Relaxed structures from a DFT study of an ordered monolayer of the phosphonic acid C7H9O3P (R-PO(OH)2 → RPO3H* + H*, R = benzyl, H* on a surface anion) on bare anatase TiO2(101)

They can include metastable forms, forms that only their symmetry keeps from distorting, and reference structures, such as a clean host or a free molecule. Many lattices were held, and may come from another functional. Learned potentials proposed many of the starting structures, and made any amorphous part.

A slab (14 C, 18 H, 38 O, 2 P and 16 Ti atoms), relaxed in rev-vdW-DF2 with the first 12 atoms held:
88
Lattice="1.8875 5.1237 0 -7.5501 0 0 0 0 42" pbc="T T F"
O -3.777 1.525 1
O -0.002 1.525 1
O -5.664 3.627 1.66
O -1.889 3.627 1.66
Ti -3.776 3.12 1.878
Ti -0.001 3.12 1.878
Ti -3.777 0.345 2.408
Ti -0.002 0.345 2.408
O -3.777 5.083 2.402
O -0.002 5.083 2.402
O -3.776 2.171 3.378
O -0.001 2.171 3.378
O -5.663 5.034 4.479
O -1.89 5.034 4.479
Ti -3.776 1.649 5.327
Ti -0.004 1.656 5.32
O -5.666 2.07 5.395
O -1.89 2.069 5.394
O -3.778 3.566 5.987
O -0.003 3.567 5.977
Ti -5.664 3.932 6.067
Ti -1.891 3.936 6.073
O -3.778 0.63 6.887
O -0.004 0.633 6.886
O -5.679 3.552 8.042
O -1.885 3.55 8.039
Ti -3.78 0.221 8.832
Ti -0.01 0.243 8.808
O -5.67 0.634 8.921
O -1.892 0.623 8.935
O -3.784 2.108 9.526
O -0.006 2.106 9.555
Ti -5.664 2.483 9.647
Ti -1.899 2.49 9.662
O -5.636 4.316 10.409
O -1.913 4.314 10.418
O -5.649 2.138 11.618
O -1.933 2.117 11.587
Ti -5.676 4.03 12.316
Ti -1.87 3.944 12.384
O -0.006 4.353 12.415
O -3.769 4.378 12.491
O -0.002 0.734 13.028
O -3.781 0.681 13.216
Ti -5.66 1.103 13.204
Ti -1.9 1.142 13.246
O -1.866 2.872 13.948
O -5.639 2.925 13.964
H -5.201 3.152 14.849
O -1.728 0.337 15.071
O -5.887 0.601 15.206
H -1.855 3.72 15.23
H 0.378 1.533 15.942
O -2.025 4.304 16.063
O -4.367 3.421 16.241
P -3.518 4.708 16.273
P -1.604 0.84 16.501
O -0.363 1.833 16.553
H -3.405 2.325 16.588
O -2.808 1.622 17.075
H 1.264 3.94 17.154
H -5.135 1.496 17.613
H -0.44 4.031 17.556
C 0.505 4.589 17.626
C -5.501 0.483 17.838
H -6.585 0.602 18.004
H -3.163 2.99 18.754
H -1.077 1.854 19.128
C 0.865 4.817 19.077
C -3.023 5.111 19.135
H 0.981 2.695 19.383
C -2.937 3.765 19.485
C -0.884 0.939 19.691
H -4.635 1.993 19.856
C 1.099 3.674 19.851
C -4.586 0.938 20.111
C -2.578 3.395 20.781
C -0.5 1.029 21.032
H -2.539 2.34 21.031
C -6.072 3.763 21.187
C -4.231 0.568 21.407
H -0.391 2.013 21.487
H -5.876 2.852 21.756
C -2.287 4.345 21.753
C 1.63 5.011 21.786
H -4.009 1.337 22.151
H -2.013 4.038 22.766
H -5.605 5.092 22.83

A slab (14 C, 18 H, 38 O, 2 P and 16 Ti atoms), relaxed in rev-vdW-DF2 with the first 12 atoms held:
88
Lattice="1.8875 5.1237 0 -7.5501 0 0 0 0 42" pbc="T T F"
O -3.777 1.525 1
O -0.002 1.525 1
O -5.664 3.627 1.66
O -1.889 3.627 1.66
Ti -3.776 3.12 1.878
Ti -0.001 3.12 1.878
Ti -3.777 0.345 2.408
Ti -0.002 0.345 2.408
O -3.777 5.083 2.402
O -0.002 5.083 2.402
O -3.776 2.171 3.378
O -0.001 2.171 3.378
O -5.664 5.034 4.483
O -1.891 5.035 4.481
Ti -3.779 1.649 5.32
Ti -0.004 1.646 5.319
O -5.666 2.068 5.399
O -1.891 2.07 5.394
O -3.779 3.566 5.988
O -0.004 3.566 5.983
Ti -5.668 3.927 6.086
Ti -1.89 3.928 6.078
O -3.775 0.633 6.888
O -0.009 0.636 6.89
O -1.891 3.555 8.046
O -5.675 3.56 8.051
Ti -3.787 0.242 8.809
Ti -0.003 0.24 8.814
O -5.669 0.649 8.922
O -1.894 0.633 8.944
O -3.784 2.112 9.548
O -0.007 2.117 9.562
Ti -5.67 2.493 9.692
Ti -1.896 2.483 9.67
O -5.633 4.334 10.416
O -1.921 4.33 10.414
O -5.669 2.17 11.637
O -1.914 2.153 11.615
Ti -5.651 4.032 12.341
Ti -1.906 4.007 12.32
O -0.01 4.411 12.395
O -3.772 4.408 12.489
O -0.001 0.742 13.102
O -3.795 0.711 13.162
Ti -1.891 1.08 13.237
Ti -5.654 1.163 13.306
O -1.861 2.898 13.952
O -5.63 2.984 13.979
H -2.023 3.379 14.866
H -5.329 3.319 14.982
O -1.892 0.263 15.052
O -5.791 0.703 15.208
H 0.32 1.412 15.884
O -2.394 3.991 16.148
O -4.929 3.765 16.231
P -3.74 4.723 16.321
P -1.703 0.739 16.493
O -0.414 1.666 16.519
H -2.674 2.669 16.667
O -2.827 1.684 16.999
H 0.695 3.674 17.229
H -5.059 1.472 17.602
H -0.898 4.255 17.717
C 0.172 4.524 17.68
C -5.597 0.547 17.869
H -6.642 0.842 18.048
H -3.395 3.004 18.748
H -1.281 1.81 19.11
C 0.682 4.772 19.081
C -3.173 5.113 19.165
H 0.845 2.657 19.406
C -3.122 3.759 19.487
C -1.054 0.903 19.674
H -4.749 1.968 19.933
C 0.965 3.642 19.856
C -4.713 0.908 20.165
C -2.748 3.351 20.769
C -0.625 1.016 21
H -2.721 2.291 20.994
C 1.38 3.752 21.181
C -4.353 0.503 21.448
H -0.512 2.006 21.439
H -5.951 2.85 21.757
C -2.421 4.271 21.758
C 1.533 5.008 21.762
H -4.109 1.25 22.208
H -2.134 3.933 22.757
H 1.875 5.105 22.795

A slab (14 C, 18 H, 38 O, 2 P and 16 Ti atoms), relaxed in rev-vdW-DF2 with the first 12 atoms held:
88
Lattice="1.8875 5.1237 0 -7.5501 0 0 0 0 42" pbc="T T F"
O -3.777 1.525 1
O -0.002 1.525 1
O -5.664 3.627 1.66
O -1.889 3.627 1.66
Ti -3.776 3.12 1.878
Ti -0.001 3.12 1.878
Ti -3.777 0.345 2.408
Ti -0.002 0.345 2.408
O -3.777 5.083 2.402
O -0.002 5.083 2.402
O -3.776 2.171 3.378
O -0.001 2.171 3.378
O -5.664 5.034 4.486
O -1.888 5.034 4.483
Ti -0.002 1.644 5.316
Ti -3.779 1.652 5.314
O -5.666 2.07 5.398
O -1.89 2.07 5.397
O -3.778 3.566 5.985
O -0.003 3.566 5.99
Ti -5.666 3.923 6.099
Ti -1.889 3.925 6.085
O -3.781 0.641 6.888
O -0.003 0.639 6.892
O -5.663 3.565 8.06
O -1.897 3.566 8.051
Ti -0.005 0.243 8.804
Ti -3.784 0.26 8.797
O -5.67 0.65 8.944
O -1.893 0.651 8.934
O -3.781 2.12 9.571
O -0.006 2.124 9.553
Ti -5.673 2.482 9.728
Ti -1.891 2.49 9.688
O -5.671 4.347 10.425
O -1.892 4.349 10.406
O -1.872 2.193 11.634
O -5.692 2.182 11.652
Ti -5.665 4.031 12.32
Ti -1.883 4.075 12.297
O -3.786 4.437 12.458
O 0.001 4.451 12.457
O -3.78 0.774 13.061
O -0.005 0.722 13.23
Ti -1.892 1.154 13.291
Ti -5.659 1.094 13.366
O -1.892 3.001 13.946
O -5.69 2.952 13.97
H -1.612 3.29 14.872
H -5.763 3.473 14.859
O -5.49 0.485 15.202
O -2.037 0.662 15.164
O -5.929 4.236 16.142
O -0.823 3.621 16.249
P 0.226 4.823 16.304
H -0.252 2.707 16.45
P -5.682 1.092 16.627
H -4.984 3.096 16.625
O 0.496 1.68 16.843
O -4.553 2.196 16.807
H -2.572 4.425 17.668
C -1.967 0.566 17.845
H -3.027 0.85 17.76
H -1.422 1.514 17.79
H -4.316 4.309 17.879
C -3.474 5.007 17.932
H 0.232 2.95 18.591
H -3.96 2.073 19.094
C 0.17 5.04 19.185
C -5.293 0.391 19.367
C 0.244 3.663 19.417
C -4.493 1.45 19.812
H -4.789 3.998 20.017
H -1.692 1.852 20.12
C -1.642 0.775 20.288
C -4.109 4.786 20.337
C 0.368 3.173 20.721
H 0.454 2.1 20.877
C -4.339 1.705 21.175
H -3.672 2.506 21.49
C -1.539 0.289 21.587
C -3.955 5.042 21.699
C 0.397 4.039 21.811
C -4.993 0.934 22.129
H -1.496 0.992 22.425
H -4.512 4.443 22.423
H 0.485 3.64 22.826
H -4.847 1.129 23.195

A slab (14 C, 18 H, 54 O, 2 P and 24 Ti atoms), relaxed in rev-vdW-DF2 with the first 18 atoms held:
112
Lattice="-9.4376 5.1237 0 -1.8875 -5.1237 0 0 0 42" pbc="T T F"
O -1.889 -3.598 1
O -7.552 1.525 1
O -3.777 1.525 1
O -7.552 -1.496 1.66
O -3.777 -1.496 1.66
O -9.44 3.627 1.66
Ti -5.664 -2.004 1.878
Ti -1.889 -2.004 1.878
Ti -7.551 3.12 1.878
Ti -1.89 -4.779 2.408
O -9.439 -0.04 2.402
O -5.664 -0.04 2.402
O -1.889 -0.04 2.402
Ti -7.552 0.345 2.408
Ti -3.777 0.345 2.408
O -5.664 -2.953 3.378
O -1.889 -2.953 3.378
O -7.552 2.171 3.378
O -7.553 -0.088 4.474
O -3.774 -0.091 4.484
O -9.442 5.032 4.486
Ti -1.894 -3.475 5.322
Ti -3.773 1.64 5.328
Ti -7.557 1.657 5.315
O -3.777 -3.055 5.396
O -9.443 2.069 5.399
O -5.665 2.069 5.391
O -5.664 -1.557 5.983
O -1.889 -1.561 5.991
O -7.556 3.566 5.978
Ti -7.549 -1.198 6.058
Ti -3.779 -1.192 6.089
Ti -9.444 3.932 6.084
O -1.897 -4.492 6.893
O -7.555 0.636 6.88
O -3.773 0.63 6.895
O -7.563 -1.572 8.022
O -3.773 -1.575 8.05
O -9.436 3.559 8.066
Ti -1.895 -4.883 8.82
Ti -3.769 0.208 8.84
Ti -7.567 0.254 8.791
O -5.672 0.621 8.927
O -9.446 0.663 8.92
O -1.886 0.612 8.959
O -5.659 -3.013 9.503
O -1.898 -3.002 9.546
O -7.556 2.095 9.596
Ti -5.656 2.474 9.619
Ti -3.783 -2.639 9.699
Ti -9.448 2.494 9.697
O -7.61 -0.81 10.369
O -3.786 -0.818 10.435
O -9.4 4.345 10.442
O -3.799 -3.019 11.636
O -9.558 2.181 11.648
O -5.532 2.171 11.57
Ti -7.559 -1.086 12.259
Ti -9.473 4.009 12.35
Ti -3.764 -1.176 12.414
O -5.661 -0.756 12.441
O -9.455 -0.764 12.49
O -1.896 -0.723 12.453
O -7.556 0.808 12.741
Ti -5.676 1.101 13.136
O -1.876 -4.427 13.259
Ti -3.781 -3.974 13.332
O -3.808 0.682 13.27
Ti -9.43 1.074 13.259
O -5.723 2.947 13.919
O -3.759 -2.22 13.977
O -9.408 2.917 14.012
H -6.33 3.071 14.706
H -8.823 3.041 14.82
O -8.796 0.531 15.034
O -6.21 0.587 15.011
O -1.897 0.455 15.206
H -3.504 -1.745 15.376
P -7.519 1.035 15.792
H -4.881 0.882 15.858
O -7.539 2.55 15.947
O -3.327 -1.355 16.323
P -2.842 0.132 16.36
O -4.073 1.108 16.433
H -7.563 -0.966 17.037
C -7.381 0.083 17.33
H -6.322 0.167 17.63
H -1.036 -0.146 17.847
C -2.004 0.374 17.928
H -3.689 -3.666 18
H -7.943 4.201 17.992
C -8.276 0.496 18.468
C -9.502 -0.146 18.69
H -1.839 -2.059 19.141
C -2.832 -0.138 19.08
H -6.906 2.004 19.185
H -4.011 1.664 19.26
C -7.855 1.489 19.363
C -2.631 -1.436 19.568
C -3.851 0.649 19.635
C -10.269 0.176 19.814
H -9.323 4.776 19.998
C -8.621 1.81 20.483
C -3.442 -1.943 20.585
C -4.659 0.142 20.654
C -9.826 1.143 20.718
H -3.285 -2.962 20.947
C -4.461 -1.158 21.127
H -5.455 0.761 21.076
H -8.272 2.579 21.177
H -10.418 1.38 21.605
H -5.101 -1.559 21.917

A slab (14 C, 18 H, 54 O, 2 P and 24 Ti atoms), relaxed in rev-vdW-DF2 with the first 18 atoms held:
112
Lattice="-5.6626 -5.1237 0 5.6626 -5.1237 0 0 0 42" pbc="T T F"
O -0.002 -8.722 1
O -1.889 -3.598 1
O 1.886 -3.598 1
O -1.889 -6.62 1.66
O 1.886 -6.62 1.66
O -0.002 -1.496 1.66
Ti -0.001 -7.128 1.878
Ti -1.889 -2.004 1.878
Ti 1.886 -2.004 1.878
Ti -0.002 -9.903 2.408
O -3.777 -5.164 2.402
O -0.002 -5.164 2.402
O 3.773 -5.164 2.402
Ti -1.89 -4.779 2.408
Ti 1.885 -4.779 2.408
O -0.001 -8.077 3.378
O -1.889 -2.953 3.378
O 1.886 -2.953 3.378
O -1.889 -5.212 4.486
O 1.884 -5.212 4.48
O -0.004 -0.087 4.481
Ti -0.005 -8.595 5.316
Ti -1.895 -3.48 5.33
Ti 1.889 -3.463 5.322
O -1.889 -8.174 5.399
O 1.881 -8.174 5.394
O -0.003 -3.054 5.397
O -3.777 -6.682 5.982
O -0.003 -6.678 5.99
O 3.769 -6.679 5.984
Ti -1.888 -6.307 6.092
Ti 1.883 -6.309 6.063
Ti -0.007 -1.201 6.075
O 0 -9.611 6.887
O -1.9 -4.485 6.895
O 1.888 -4.491 6.884
O -0.007 -1.57 8.034
O -1.893 -6.685 8.052
O 1.883 -6.688 8.055
Ti -0.014 -10.004 8.794
Ti 1.892 -4.871 8.812
Ti -1.898 -4.903 8.853
O -3.788 -4.481 8.949
O -0.004 -4.494 8.922
O 3.774 -4.482 8.93
O 1.883 -3.003 9.517
O -0.007 -8.135 9.57
O -1.895 -3.014 9.564
Ti -1.89 -7.741 9.697
Ti 1.879 -7.748 9.653
Ti -0.005 -2.659 9.658
O -1.878 -5.917 10.435
O 1.887 -5.895 10.432
O -0.028 -0.822 10.386
O -1.966 -8.104 11.605
O 1.897 -8.058 11.622
O 0.042 -3.002 11.62
Ti 1.928 -6.22 12.335
Ti -0.044 -1.112 12.27
Ti -1.894 -6.288 12.443
O -3.793 -5.881 12.461
O 3.762 -5.889 12.464
O 0.01 -5.85 12.487
O -0.019 -9.453 12.813
O -1.927 -4.413 13.204
Ti -3.829 -4.052 13.158
O 1.913 -4.427 13.275
Ti 0.011 -4.046 13.268
Ti 3.787 -3.917 13.294
O -0.068 -2.165 13.933
O 1.961 -7.355 14.003
O -1.879 -7.335 13.963
H -0.677 -2.098 14.729
H 2.543 -7.212 14.786
O -4.33 -4.655 15.061
O 4.389 -4.628 15.082
O -0.104 -4.489 15.198
P 0.024 -9.687 15.902
H -2.974 -4.965 15.976
O -1.545 -2.569 16.088
H -0.27 -7.364 16.191
P -1.016 -3.995 16.348
O -2.188 -5.017 16.604
H -0.651 -1.379 16.669
C 0.124 -8.151 16.861
O 0.012 -0.636 16.921
H 1.197 -7.952 17.025
H -2.55 -7.761 17.331
H 0.781 -3.342 17.703
H 0.402 -5.062 17.93
C -0.044 -4.055 17.869
C -0.615 -8.218 18.174
C -2 -8.016 18.242
H -0.589 -1.575 18.971
C -0.838 -3.727 19.113
H 1.177 -8.668 19.302
C 0.095 -8.51 19.347
C 3.001 -2.978 19.471
H 1.927 -2.791 19.532
C -1.038 -2.401 19.527
H -1.252 -5.8 19.555
C -1.406 -4.764 19.864
C -0.568 -8.596 20.572
C -1.949 -8.393 20.636
C -1.805 -2.123 20.661
H 3.709 -6.208 20.963
C -2.167 -4.486 21
C -2.373 -3.163 21.4
H 0 -8.818 21.479
H -2.599 -5.31 21.573
H 3.191 -3.328 21.594
H -2.969 -2.942 22.288

A slab (14 C, 18 H, 54 O, 2 P and 24 Ti atoms), relaxed in rev-vdW-DF2 with the first 18 atoms held:
112
Lattice="-9.4376 5.1237 0 -1.8875 -5.1237 0 0 0 42" pbc="T T F"
O -1.889 -3.598 1
O -7.552 1.525 1
O -3.777 1.525 1
O -7.552 -1.496 1.66
O -3.777 -1.496 1.66
O -9.44 3.627 1.66
Ti -5.664 -2.004 1.878
Ti -1.889 -2.004 1.878
Ti -7.551 3.12 1.878
Ti -1.89 -4.779 2.408
O -9.439 -0.04 2.402
O -5.664 -0.04 2.402
O -1.889 -0.04 2.402
Ti -7.552 0.345 2.408
Ti -3.777 0.345 2.408
O -5.664 -2.953 3.378
O -1.889 -2.953 3.378
O -7.552 2.171 3.378
O -7.556 -0.089 4.48
O -3.775 -0.089 4.479
O -9.441 5.032 4.49
Ti -1.889 -3.473 5.325
Ti -3.777 1.648 5.32
Ti -7.558 1.659 5.316
O -3.776 -3.055 5.396
O -9.441 2.075 5.394
O -5.668 2.071 5.394
O -5.668 -1.555 5.976
O -1.888 -1.558 5.993
O -7.555 3.564 5.991
Ti -7.552 -1.193 6.068
Ti -3.779 -1.194 6.078
Ti -9.443 3.936 6.09
O -1.875 -4.489 6.897
O -7.564 0.639 6.885
O -3.779 0.636 6.886
O -7.557 -1.558 8.042
O -3.788 -1.573 8.029
O -9.441 3.558 8.076
Ti -1.887 -4.89 8.827
Ti -3.775 0.23 8.819
Ti -7.564 0.263 8.799
O -1.889 0.629 8.918
O -5.669 0.651 8.921
O -9.442 0.637 8.966
O -1.883 -3.007 9.543
O -7.566 2.123 9.549
O -5.669 -3.02 9.568
Ti -5.666 2.49 9.647
Ti -3.778 -2.643 9.662
Ti -9.449 2.5 9.721
O -7.536 -0.776 10.406
O -3.769 -0.821 10.39
O -9.441 4.341 10.455
O -3.718 -3.005 11.585
O -5.752 2.178 11.59
O -9.466 2.181 11.697
Ti -3.734 -1.17 12.333
Ti -7.555 -1.061 12.296
O -5.661 -0.758 12.443
O -9.441 -0.633 12.444
Ti -9.448 4.048 12.384
O -1.87 -0.77 12.51
O -3.778 0.777 12.811
O -7.514 0.68 13.228
Ti -5.607 1.098 13.151
O -1.919 -4.397 13.292
Ti -3.817 -3.939 13.292
Ti -9.44 1.132 13.338
O -3.786 -2.201 13.925
O -5.677 2.906 13.897
O -9.273 2.971 14.032
H -7.459 -1.862 14.825
H -8.828 3.186 14.921
O -5.202 0.582 15.112
O -2.594 0.595 15.105
O -9.375 0.62 15.209
H -3.824 -1.809 15.449
H -6.773 -0.127 15.836
P -3.883 0.274 15.883
O -7.439 -0.825 16.096
O -3.896 -1.248 16.306
P -9.001 -0.378 16.317
O -7.94 3.493 16.326
H -5.646 -2.856 17.09
C -3.817 1.215 17.414
H -10.012 2.973 17.613
H -8.215 1.377 17.652
H -2.826 0.98 17.847
C -8.881 0.523 17.875
C -1.149 -2.799 18.28
H -7.339 -2.004 18.35
C -10.164 1.007 18.491
C -4.904 1.047 18.452
H -8.344 -0.14 18.57
H -2.563 -1.271 18.795
H -4.623 -1.072 18.773
C -2.272 -2.31 18.947
C -5.623 2.174 18.868
C -5.137 -0.171 19.108
C -10.909 0.179 19.341
H -8.713 4.265 19.493
C -2.997 -3.13 19.813
C -6.51 2.107 19.943
C -2.6 -4.457 20
C -6.015 -0.237 20.192
H -3.867 -2.739 20.349
H -7.046 3.005 20.263
C -6.698 0.903 20.622
H -6.168 -1.19 20.703
H -1.275 0.012 20.67
H -7.38 0.85 21.474

A slab (14 C, 18 H, 54 O, 2 P and 24 Ti atoms), relaxed in rev-vdW-DF2 with the first 18 atoms held:
112
Lattice="-5.6626 -5.1237 0 5.6626 -5.1237 0 0 0 42" pbc="T T F"
O -0.002 -8.722 1
O -1.889 -3.598 1
O 1.886 -3.598 1
O -1.889 -6.62 1.66
O 1.886 -6.62 1.66
O -0.002 -1.496 1.66
Ti -0.001 -7.128 1.878
Ti -1.889 -2.004 1.878
Ti 1.886 -2.004 1.878
Ti -0.002 -9.903 2.408
O -3.777 -5.164 2.402
O -0.002 -5.164 2.402
O 3.773 -5.164 2.402
Ti -1.89 -4.779 2.408
Ti 1.885 -4.779 2.408
O -0.001 -8.077 3.378
O -1.889 -2.953 3.378
O 1.886 -2.953 3.378
O -1.891 -5.21 4.487
O 1.886 -5.212 4.483
O -0.005 -0.088 4.481
Ti -0.004 -8.586 5.318
Ti -1.892 -3.481 5.327
Ti 1.882 -3.468 5.32
O -1.893 -8.176 5.403
O 1.884 -8.174 5.396
O -0.005 -3.048 5.395
O -3.781 -6.679 5.987
O -0.003 -6.68 5.983
O 3.771 -6.676 5.988
Ti -1.893 -6.315 6.097
Ti 1.887 -6.314 6.077
Ti -0.007 -1.188 6.069
O 0.003 -9.609 6.885
O -1.892 -4.481 6.899
O 1.87 -4.488 6.887
O -1.889 -6.686 8.04
O 1.887 -6.688 8.056
O -0.013 -1.558 8.054
Ti -0.009 -9.98 8.803
Ti -1.897 -4.898 8.838
Ti 1.881 -4.875 8.81
O -3.778 -4.468 8.939
O -0.014 -4.474 8.948
O 3.766 -4.49 8.92
O -0.011 -8.125 9.542
O 1.879 -3.001 9.521
O -1.893 -3.009 9.609
Ti -1.9 -7.763 9.693
Ti 1.885 -7.747 9.683
Ti -0.006 -2.619 9.658
O -1.915 -5.953 10.406
O 1.876 -5.896 10.424
O -0.007 -0.76 10.42
O -1.92 -8.146 11.618
O 1.81 -8.06 11.636
O 0.095 -2.912 11.625
Ti 1.892 -6.195 12.337
Ti -0.044 -1.034 12.316
Ti -1.918 -6.317 12.374
O -0.018 -5.839 12.432
O 3.756 -5.831 12.434
O -3.793 -5.855 12.497
O -1.903 -4.325 12.806
Ti -0.054 -4.022 13.147
Ti -3.736 -4.008 13.229
O 0.006 -9.537 13.254
O 1.847 -4.429 13.283
Ti 3.77 -3.922 13.391
O -1.888 -7.316 13.953
O 1.835 -7.314 13.957
O -0.069 -2.181 13.96
H -0.393 -1.873 14.828
H 1.924 -6.971 14.914
O -0.528 -4.575 15.056
O -3.15 -4.535 15.095
O 3.781 -4.724 15.226
P -1.838 -4.512 15.897
H 0.844 -4.183 15.951
O 2.25 -6.445 16.342
H -2.169 -6.778 16.409
P 2.828 -5.025 16.401
O 1.666 -3.954 16.487
H -2.481 -2.472 16.613
O -1.751 -3.199 16.76
C -1.757 -5.943 17.002
H -0.683 -6.142 17.159
H 1.256 -1.196 17.548
H 4.632 -5.475 17.831
C 3.763 -4.803 17.931
H 4.149 -3.771 17.939
C -2.472 -5.747 18.312
C -3.852 -5.966 18.423
H 2.989 -7.259 18.917
C 2.96 -5.104 19.175
C -1.753 -5.33 19.441
H -0.675 -5.158 19.367
C 2.639 -6.424 19.53
C -4.501 -5.776 19.646
H 2.752 -3.024 19.72
H 0.09 -0.845 19.737
C 2.504 -4.054 19.984
C 1.867 -6.682 20.664
C -2.402 -5.14 20.662
C -3.778 -5.362 20.767
H 1.624 -7.716 20.919
C 1.734 -4.315 21.12
C 1.411 -5.63 21.461
H -1.828 -4.816 21.533
H -4.286 -5.216 21.724
H 1.388 -3.483 21.738
H 0.807 -5.838 22.347

A slab (7 C, 9 H, 35 O, 1 P and 16 Ti atoms), relaxed in rev-vdW-DF2 with the first 12 atoms held:
68
Lattice="1.8875 5.1237 0 -7.5501 0 0 0 0 42" pbc="T T F"
O -3.777 1.525 1
O -0.002 1.525 1
O -5.664 3.627 1.66
O -1.889 3.627 1.66
Ti -3.776 3.12 1.878
Ti -0.001 3.12 1.878
Ti -3.777 0.345 2.408
Ti -0.002 0.345 2.408
O -3.777 5.083 2.402
O -0.002 5.083 2.402
O -3.776 2.171 3.378
O -0.001 2.171 3.378
O -5.662 5.036 4.482
O -1.892 5.032 4.484
Ti -3.777 1.648 5.323
Ti -0.004 1.647 5.314
O -5.666 2.072 5.394
O -1.891 2.065 5.401
O -3.776 3.562 5.996
O -0.005 3.569 5.976
Ti -5.667 3.922 6.086
Ti -1.889 3.931 6.082
O -3.787 0.631 6.889
O 0 0.64 6.89
O -5.687 3.555 8.038
O -1.868 3.562 8.064
Ti -3.774 0.239 8.819
Ti -0.013 0.241 8.798
O -5.672 0.62 8.948
O -1.892 0.655 8.931
O -3.778 2.131 9.491
O -0.01 2.095 9.614
Ti -5.666 2.469 9.682
Ti -1.898 2.495 9.695
O -5.715 4.315 10.391
O -1.863 4.35 10.442
O -5.529 2.172 11.607
O -2.032 2.178 11.646
Ti -5.668 4.039 12.282
Ti -1.904 3.988 12.356
O -3.775 4.388 12.469
O -0.022 4.362 12.489
O -0.014 0.817 12.755
Ti -5.675 1.101 13.244
O -3.781 0.678 13.314
Ti -1.881 1.072 13.277
O -5.728 2.968 13.95
O -1.849 2.917 14.011
H -6.339 3.084 14.744
H -1.24 3.031 14.815
O -6.259 0.598 15.004
O -1.278 0.553 15.049
P 0.014 1.07 15.787
O -0.01 2.595 15.891
H -3.31 3.856 16.96
H -5.773 4.279 17.185
C -7.441 0.22 17.378
C -3.13 4.693 17.642
H -1.034 4.247 17.848
C -6.076 0.421 17.988
H -0.697 0.627 18.009
C -1.848 4.915 18.146
C -5.829 1.501 18.845
C -3.501 0.868 19.005
H -6.649 2.176 19.111
H -2.501 1.047 19.411
C -4.548 1.723 19.355
H -4.366 2.57 20.02

A slab (7 C, 9 H, 35 O, 1 P and 16 Ti atoms), relaxed in rev-vdW-DF2 with the first 12 atoms held:
68
Lattice="1.8875 5.1237 0 -7.5501 0 0 0 0 42" pbc="T T F"
O -3.777 1.525 1
O -0.002 1.525 1
O -5.664 3.627 1.66
O -1.889 3.627 1.66
Ti -3.776 3.12 1.878
Ti -0.001 3.12 1.878
Ti -3.777 0.345 2.408
Ti -0.002 0.345 2.408
O -3.777 5.083 2.402
O -0.002 5.083 2.402
O -3.776 2.171 3.378
O -0.001 2.171 3.378
O -5.662 5.037 4.479
O -1.891 5.033 4.483
Ti -3.774 1.649 5.334
Ti -0.006 1.659 5.314
O -5.666 2.075 5.391
O -1.89 2.068 5.401
O -3.776 3.564 5.996
O -0.005 3.571 5.972
Ti -5.664 3.928 6.069
Ti -1.891 3.944 6.078
O -3.788 0.629 6.891
O 0.003 0.64 6.886
O -5.691 3.553 8.033
O -1.866 3.556 8.057
Ti -0.02 0.255 8.791
Ti -3.77 0.224 8.856
O -5.672 0.625 8.94
O -1.891 0.646 8.928
O -3.778 2.127 9.489
O -0.008 2.095 9.61
Ti -5.658 2.473 9.645
Ti -1.895 2.515 9.679
O -5.695 4.314 10.381
O -1.878 4.326 10.445
O -2.041 2.135 11.623
O -5.529 2.169 11.607
Ti -5.701 4.076 12.261
Ti -1.907 3.93 12.465
O -0.028 4.344 12.475
O -3.775 4.404 12.474
O -0.02 0.818 12.782
Ti -5.674 1.111 13.183
Ti -1.924 1.136 13.243
O -3.789 0.668 13.343
O -5.674 2.977 13.935
O -1.844 2.859 13.998
H -6.215 3.196 14.725
O -6.253 0.64 15.043
O -1.293 0.411 15.08
H -0.875 2.853 15.324
P -0.023 0.923 15.78
O -0.174 2.507 15.983
H -3.18 3.964 17.007
H -5.652 4.223 17.281
C -7.396 0.186 17.419
C -3.045 4.829 17.663
H -0.925 4.529 17.848
C -6.039 0.497 18.001
H -0.669 0.563 18.045
C -3.662 0.03 18.135
C -5.853 1.615 18.824
C -3.483 1.152 18.95
H -6.713 2.238 19.09
H -2.489 1.418 19.32
C -4.58 1.943 19.296
H -4.443 2.822 19.931

A slab (7 C, 9 H, 35 O, 1 P and 16 Ti atoms), relaxed in rev-vdW-DF2 with the first 12 atoms held:
68
Lattice="1.8875 5.1237 0 -7.5501 0 0 0 0 42" pbc="T T F"
O -3.777 1.525 1
O -0.002 1.525 1
O -5.664 3.627 1.66
O -1.889 3.627 1.66
Ti -3.776 3.12 1.878
Ti -0.001 3.12 1.878
Ti -3.777 0.345 2.408
Ti -0.002 0.345 2.408
O -3.777 5.083 2.402
O -0.002 5.083 2.402
O -3.776 2.171 3.378
O -0.001 2.171 3.378
O -5.661 5.037 4.482
O -1.892 5.034 4.485
Ti -0.002 1.65 5.32
Ti -3.778 1.656 5.319
O -5.664 2.073 5.395
O -1.891 2.072 5.397
O -3.775 3.565 5.997
O -0.005 3.57 5.976
Ti -5.667 3.931 6.084
Ti -1.887 3.933 6.08
O -3.777 0.636 6.888
O -0.007 0.641 6.891
O -5.688 3.558 8.033
O -1.87 3.567 8.066
Ti -0.01 0.242 8.819
Ti -3.777 0.259 8.807
O -5.67 0.634 8.929
O -1.892 0.662 8.939
O -3.776 2.135 9.509
O -0.011 2.104 9.606
Ti -5.67 2.489 9.668
Ti -1.894 2.504 9.692
O -5.693 4.313 10.391
O -1.871 4.364 10.436
O -5.567 2.146 11.589
O -1.998 2.203 11.665
Ti -5.628 4.005 12.33
Ti -1.926 4.07 12.334
O -3.774 4.428 12.444
O -0.01 4.413 12.482
O 0.003 0.822 12.837
Ti -1.844 1.086 13.239
O -3.788 0.681 13.341
Ti -5.683 1.216 13.28
O -5.639 2.962 13.915
O -1.921 2.944 13.993
H -1.741 3.267 14.893
O -6.278 0.638 15.142
O -1.323 0.574 15.087
H -5.637 3.331 15.427
P -0.028 0.281 15.881
O -5.672 3.879 16.3
H 0.029 2.241 17.218
H -2.421 2.672 17.168
C -0.146 1.176 17.449
C -2.569 1.798 17.811
H -6.864 0.83 18.082
C -1.49 0.949 18.095
H -4.66 2.217 18.088
C -3.835 1.545 18.339
C 0.184 4.968 18.93
C -4.037 0.437 19.165
H 1.017 4.295 19.154
C -1.08 4.713 19.464
H -5.026 0.23 19.584
H -1.233 3.844 20.109
